Computed values

Formula	Space group	System	Functional	Result
Ti$_{6}$Zn$_{5}$CoN$_{2}$	Cm	close pair	PBEsol	DOS near E$_{F}$ (about ±0.4 eV) 0.726 states/eV per atom; E$_{int}$ of the pair (< 0 for attraction) -0.270 eV
TiTaNbMn$_{3}$	I4/mmm	-	PBEsol	DOS near E$_{F}$ (about ±0.4 eV) 0.683 states/eV per atom; spin polarization near E$_{F}$ -7.69 %; largest local spin magnetic moment μ$_{spin}$ 0.145 μB; energy relative to the composition-weighted average of TiNb$_{2}$Mn$_{3}$ and TiTa$_{2}$Mn$_{3}$ in their P4/mmm forms 0.507 meV/atom
CrRhPtPd	Pm	V$_{\mathrm{Pd}}^{×}$ defect, 32-atom cell	r2SCAN	DOS near E$_{F}$ (about ±0.4 eV) 0.832 states/eV per atom; net magnetic moment of the simulation cell (spin only) 0.026 μB; largest local spin magnetic moment μ$_{spin}$ 2.848 μB
Fe3Ge	Pm-3m	Cd substituting for Fe, 1 in 24	r2SCAN	DOS near E$_{F}$ (about ±0.4 eV) 0.538 states/eV per atom; spin polarization near E$_{F}$ -6.16 %; net magnetic moment of the simulation cell (spin only) 57.54 μB; largest local spin magnetic moment μ$_{spin}$ 2.627 μB
CoPt$_{4}$	I4/mmm	Pt$_{\mathrm{Co}}^{×}$ defect, 25-atom cell	r2SCAN	DOS near E$_{F}$ (about ±0.4 eV) 1.088 states/eV per atom; spin polarization near E$_{F}$ -20.28 %; largest local spin magnetic moment μ$_{spin}$ 2.247 μB
YNi$_{6}$Ge$_{6}$	P$\bar{3}$1m	V$_{\mathrm{Ni}}^{×}$ defect, 39-atom cell	HSE06	DOS near E$_{F}$ (about ±0.4 eV) 0.338 states/eV per atom
W$_{2}$RuCuAl$_{4}$	Pmm2	-	AM05	DOS near E$_{F}$ (about ±0.4 eV) 0.540 states/eV per atom
Ta$_{5}$NbAs$_{3}$P$_{3}$	P3m1	O$_{\mathrm{i}}^{×}$ defect, 36-atom cell	HSE12s	DOS near E$_{F}$ (about ±0.4 eV) 0.122 states/eV per atom
ordered Hf$_{0.25}$Ti$_{0.75}$Si	Pmc2$_{1}$	V$_{\mathrm{Hf}}^{×}$ defect, 32-atom cell	r2SCAN	DOS near E$_{F}$ (about ±0.4 eV) 0.457 states/eV per atom
Mg$_{3}$Pd$_{12}$Ag	P4/mmm	-	r2SCAN	DOS near E$_{F}$ (about ±0.4 eV) 0.820 states/eV per atom
Hf$_{2}$TiMoN$_{2}$	Amm2	P$_{\mathrm{N}}$ defect (next to 4 Hf, 1 Mo and 1 Ti), 1 in 8	PBEsol	DOS near E$_{F}$ (about ±0.4 eV) 0.588 states/eV per atom
La$_{3}$RhPt$_{2}$In$_{3}$	P31m	-	r2SCAN	DOS near E$_{F}$ (about ±0.4 eV) 0.680 states/eV per atom
Fe$_{4}$Co$_{4}$Ni$_{5}$	I4/m	-	PBEsol	DOS near E$_{F}$ (about ±0.4 eV) 0.946 states/eV per atom; spin polarization near E$_{F}$ -53.89 %; Hill shear modulus 97.85 GPa; Hill-averaged Young's modulus 256.1 GPa; stiffness matrix element C11 311.6 GPa; stiffness matrix element C12 171.6 GPa
YCoGa$_{5}$	P4/mmm	-	PBEsol	DOS near E$_{F}$ (about ±0.4 eV) 0.338 states/eV per atom
SnSbTe$_{3}$	P2$_{1}$/m	P$_{\mathrm{Sb}}$ defect, 1 in 8	rVV10	DOS near E$_{F}$ (about ±0.4 eV) 0.482 states/eV per atom
Pt$_{2}$Ni$_{2}$Cu$_{2}$Al$_{9}$	P$\bar{3}$m1	Ga$_{\mathrm{Al}}$ defect (next to 6 Ni), 1 in 27	PBEsol	DOS near E$_{F}$ (about ±0.4 eV) 0.214 states/eV per atom
ordered In$_{0.5}$Ga$_{1.5}$NAs	Pm	V$_{\mathrm{Ga}}^{×}$ defect (site 1 of 3), 32-atom cell	LDA	DOS near E$_{F}$ (about ±0.4 eV) 0.147 states/eV per atom
ordered Hf$_{2}$In$_{0.5}$Ga$_{0.5}$N	P$\bar{6}$m2	C$_{\mathrm{N}}$ defect, 1 in 8	LDA	DOS near E$_{F}$ (about ±0.4 eV) 0.333 states/eV per atom
Ir$_{3}$Pt	P4/mmm	Fe$_{\mathrm{Pt}}$ defect, 1 in 8	PBEsol+SOC	DOS near E$_{F}$ (about ±0.4 eV) 1.055 states/eV per atom; net magnetic moment of the simulation cell (spin only) 3.207 μB; largest local spin magnetic moment μ$_{spin}$ 2.836 μB; magnitude of the largest atomic orbital magnetic moment 0.045 μB
Sc$_{2}$HfNiCu$_{2}$Al$_{3}$	Cm	Ni$_{\mathrm{Cu}}^{×}$ defect, 27-atom cell	BEEF-vdW	DOS near E$_{F}$ (about ±0.4 eV) 0.583 states/eV per atom
ordered Cu$_{2}$Si$_{0.5}$Ge$_{0.5}$Te$_{3}$	Cm	-	PBEsol	DOS near E$_{F}$ (about ±0.4 eV) 0.222 states/eV per atom; Hill shear modulus 24.22 GPa; Hill-averaged Young's modulus 64.03 GPa; highest Gamma-point phonon wavenumber of the calculated cell 338.5 cm⁻¹; energy relative to the composition-weighted average of Cu$_{2}$GeTe$_{3}$ and Cu$_{2}$SiTe$_{3}$ in their Imm2 forms -0.960 meV/atom; ν$_{VRH}$ 0.322
Mg$_{4}$Zr$_{4}$Pd$_{3}$Pt$_{5}$	Cm	-	r²SCAN+SOC	DOS near E$_{F}$ (about ±0.4 eV) 0.540 states/eV per atom
LaCoAl	P21/c	-	r²SCAN+rVV10	DOS near E$_{F}$ (about ±0.4 eV) 0.637 states/eV per atom
Sc$_{2}$ZrAl$_{6}$	P6/mmm	Ta$_{\mathrm{Zr}}$ defect, 1 in 6	HSE06	DOS near E$_{F}$ (about ±0.4 eV) 0.307 states/eV per atom